Calculations on FeAs2 (iron diarsenide) (Pnnm) with DFT-PBEsol yield a longest As–X distance (X = first-shell neighbor) of 2.507 Å.